First-principles data

r²SCAN with a full core hole predicts that an O atom (of a hydroxyl; neighbours Ga at 1.93 Å (which has 5 O), Zn at 2.02 Å (5 O), Zn at 2.14 Å (4 O); H at 0.983 Å; 0.98 Å from the defect) at interstitial H (charge +1; as a hydroxyl; nearest metals Zn at 2.3 Å, Ga at 2.6 Å, Ga at 2.6 Å, Zn at 2.6 Å and Zn at 2.7 Å) in a-Ga-Zn-O (cation ratio Ga:Zn = 1:1) (broadening of 1 eV, energy axis shifted so the ZnO peak matches experiment) (remark: such values missed their lab check; a learned potential made the glass) has a X-ray absorption onset E_onset at the O K edge (0.25 Mb criterion) of 534.07 eV, an O K-edge XAS centroid (528–548 eV) of 539.93 eV, an oxygen K-edge absorption peak energy (1st of 2 peaks) of 536.6 eV and an O K-edge absorption peak energy (2nd of 2 peaks) of 539.7 eV. r²SCAN with half a core hole predicts that an O atom (of a hydroxyl; neighbours In at 2.24 Å (which has 6 O), In at 2.25 Å (6 O), In at 2.25 Å (5 O); H at 0.977 Å; 0.98 Å from the defect) at interstitial H (charge +1; as a hydroxyl; nearest metals In at 2.8 Å, In at 2.8 Å, Ga at 2.8 Å, In at 2.9 Å and Ga at 2.9 Å) in low-density a-InGaZnO4 (ρ = 4.75 g/cm³) (broadening of 1 eV, energy axis shifted so the ZnO peak matches experiment) (remark: such values missed their lab check; a learned potential made the glass) has a X-ray absorption onset E_onset at the O K edge (0.25 Mb criterion) of 533.42 eV, an O K-edge XAS centroid (528–548 eV) of 539.71 eV, an oxygen K-edge absorption peak energy (1st of 2 peaks) of 535.5 eV and an O K-edge absorption peak energy (2nd of 2 peaks) of 539.8 eV. r²SCAN with half a core hole gives an O atom (neighbours Ga at 1.88 Å (which has 4 O), Ga at 1.95 Å (5 O), In at 2.09 Å (5 O)) in a-In-Ga-O (cation ratio In:Ga = 1:1) (defect-free, melt-quenched sample 5, broadened by 1 eV, energy scale aligned to the experimental peak of ZnO) (remark: such values missed their lab check; a learned potential made the glass) a X-ray absorption onset E_onset at the O K edge (0.25 Mb criterion) of 532.14 eV, an O K-edge XAS centroid (528–548 eV) of 539.11 eV, an oxygen K-edge absorption peak energy (1st of 3 peaks) of 534.5 eV, an O K-edge absorption peak energy (2nd of 3 peaks) of 538.4 eV and an O K-edge XANES peak position (peak 3 of 3) of 540.3 eV. r²SCAN with half a core hole gives an O atom (neighbours Zn at 1.92 Å (which has 4 O), Ga at 1.99 Å (5 O), Ga at 2.09 Å (6 O), In at 2.18 Å (6 O)) in a-In–Ga–Zn–O with cation ratio In:Ga:Zn = 1:2:1 (defect-free, melt-quenched sample 8, broadened by 1 eV, energy scale aligned to the experimental peak of ZnO) (remark: such values missed their lab check; a learned potential made the glass) a X-ray absorption onset E_onset at the O K edge (0.25 Mb criterion) of 532.26 eV, an O K-edge XAS centroid (528–548 eV) of 539.14 eV, an oxygen K-edge absorption peak energy (1st of 2 peaks) of 534.0 eV and an O K-edge absorption peak energy (2nd of 2 peaks) of 541.2 eV. r²SCAN with a full core hole gives an O atom (of a hydroxyl; neighbours In at 2.18 Å (which has 6 O), In at 2.21 Å (6 O), In at 2.44 Å (6 O); H at 0.994 Å; 0.99 Å from the defect) at interstitial H (charge +1; as a hydroxyl; nearest metals Zn at 2.2 Å, In at 2.4 Å, In at 2.6 Å, Ga at 2.6 Å and In at 2.9 Å) in a-In–Ga–Zn–O with cation ratio In:Ga:Zn = 3:1:1 (broadening of 1 eV, energy axis shifted so the ZnO peak matches experiment) (remark: such values missed their lab check; a learned potential made the glass) a X-ray absorption onset E_onset at the O K edge (0.25 Mb criterion) of 533.17 eV, an O K-edge XAS centroid (528–548 eV) of 539.43 eV, an oxygen K-edge absorption peak energy (1st of 3 peaks) of 534.6 eV, an O K-edge absorption peak energy (2nd of 3 peaks) of 538.9 eV and an O K-edge XANES peak position (peak 3 of 3) of 546.1 eV. r²SCAN with a full core hole gives an O atom (neighbours Ga at 1.81 Å (which has 4 O), Ga at 1.85 Å (4 O), Zn at 1.96 Å (4 O)) in a-In–Ga–Zn–O with cation ratio In:Ga:Zn = 3:2:1 (defect-free, melt-quenched sample 7, broadened by 1 eV, energy scale aligned to the experimental peak of ZnO) (remark: such values missed their lab check; a learned potential made the glass) a X-ray absorption onset E_onset at the O K edge (0.25 Mb criterion) of 532.71 eV, an O K-edge XAS centroid (528–548 eV) of 538.86 eV, an oxygen K-edge absorption peak energy (1st of 2 peaks) of 536.6 eV and an O K-edge absorption peak energy (2nd of 2 peaks) of 544.5 eV. r²SCAN with half a core hole predicts that an O atom (neighbours In at 2.12 Å (which has 5 O), In at 2.19 Å (6 O), In at 2.20 Å (6 O), In at 2.24 Å (6 O)) in amorphous In-Ga-Zn oxide (In:Ga:Zn = 2:1:1) (defect-free, quenched sample 8, 1 eV broadening, energy scale calibrated to ZnO's measured peak) (remark: such values missed their lab check; a learned potential made the glass) has a X-ray absorption onset E_onset at the O K edge (0.25 Mb criterion) of 531.89 eV, an O K-edge XAS centroid (528–548 eV) of 538.24 eV, an oxygen K-edge absorption peak energy (1st of 3 peaks) of 533.6 eV, an O K-edge absorption peak energy (2nd of 3 peaks) of 537.5 eV and an O K-edge XANES peak position (peak 3 of 3) of 541.7 eV. LAK with a full core hole on r²SCAN geometries gives an O atom (neighbours Ga at 1.84 Å (which has 4 O), Zn at 1.89 Å (4 O), Ga at 1.90 Å (4 O); 2.04 Å from the defect) at an O vacancy (charge +2; the missing O was bonded to 1 Ga and 2 Zn; nearest metals Zn at 1.9 Å, Ga at 2.2 Å, Zn at 2.6 Å, Ga at 3.2 Å and Ga at 3.9 Å) in amorphous Ga-Zn oxide (Ga:Zn = 1:2) (1 eV broadening, energy scale calibrated to ZnO's measured peak) (remark: such values missed their lab check; a learned potential made the glass; includes a lasting rearrangement of the glass) a X-ray absorption onset E_onset at the O K edge (0.25 Mb criterion) of 532.42 eV, an O K-edge XAS centroid (528–548 eV) of 538.54 eV, an oxygen K-edge absorption peak energy (1st of 3 peaks) of 535.0 eV, an O K-edge absorption peak energy (2nd of 3 peaks) of 543.5 eV and an O K-edge XANES peak position (peak 3 of 3) of 547.0 eV.